Simulation summary

Task: estimate the r²SCAN + Boltzmann transport with a constant mean free path result for orthorhombic In2Ir in Fddd (r2SCAN structure, axes a < b < c) (remark: this method missed its lab check; the bands' parts of the mean Hall coefficient nearly cancel, so unequal scattering could change even its sign).
Answer: 1/(e·abs(mean RH)) at 295 K 5.72 ×10²² cm⁻³ and μH(295 K) per nm of mean free path 0.770 cm²/Vs

Q: What does LAK + Boltzmann transport with a constant mean free path give for tetragonal Sn2Cu2Y in P4/nmm (r2SCAN structure) (remark: the same calculation in r2SCAN missed its lab check)?
A: The 1/(e·abs(mean RH)) at 295 K is 2.20 ×10²² cm⁻³ and the μH(295 K) per nm of mean free path is 1.74 cm²/Vs.

Q: What does PBEsol + Boltzmann transport with a constant mean free path give for monoclinic tantalum triselenide in P21/m (r2SCAN structure, axes b < a < c) (remark: the same calculation in r2SCAN missed its lab check; without dispersion, so weakly bound layers or chains may lie too far apart; the mean Hall coefficient's sign depends on the scattering that is assumed; so anisotropic that a polycrystal's value can lie far from the mean)?
A: The 1/(e·abs(mean RH)) at 295 K is 0.142 ×10²² cm⁻³ and the μH(295 K) per nm of mean free path is 4.60 cm²/Vs.

Task: estimate the r²SCAN + Boltzmann transport with a constant mean free path result for tetragonal Ni4HfP2 in P42/mnm (r2SCAN structure) (remark: this method missed its lab check).
Answer: 1/(e·abs(mean RH)) at 295 K 7.72 ×10²² cm⁻³ and μH(295 K) per nm of mean free path 0.679 cm²/Vs

Q: What does r²SCAN+SOC + Boltzmann transport with a constant mean free path give for tetragonal RhLi4H4 in I4/m (r2SCAN structure) (remark: the same calculation in r2SCAN missed its lab check)?
A: The 1/(e·abs(mean RH)) at 295 K is 1.87 ×10²² cm⁻³ and the μH(295 K) per nm of mean free path is 1.63 cm²/Vs.

Q: What does LAK + Boltzmann transport with a constant mean free path give for orthorhombic NiMo3B3 in Cmcm (r2SCAN structure, axes a < b < c) (remark: the same calculation in r2SCAN missed its lab check)?
A: The 1/(e·abs(mean RH)) at 295 K is 2.39 ×10²² cm⁻³ and the μH(295 K) per nm of mean free path is 1.81 cm²/Vs.

Task: estimate the LAK + Boltzmann transport with a constant mean free path result for tetragonal V2La3N6 in I4/mmm (r2SCAN structure) (remark: the same calculation in r2SCAN missed its lab check; so anisotropic that a polycrystal's value can lie far from the mean).
Answer: 1/(e·abs(mean RH)) at 295 K 0.398 ×10²² cm⁻³ and μH(295 K) per nm of mean free path 4.83 cm²/Vs

Q: What does PBEsol + Boltzmann transport with a constant mean free path give for tetragonal PbCa in P4/mmm (r2SCAN structure) (remark: the same calculation in r2SCAN missed its lab check; the lattice has imaginary phonons at 295 K in one or more functionals; the mean Hall coefficient's sign depends on the scattering that is assumed; so anisotropic that a polycrystal's value can lie far from the mean)?
A: The 1/(e·abs(mean RH)) at 295 K is 4.19 ×10²² cm⁻³ and the μH(295 K) per nm of mean free path is 1.03 cm²/Vs.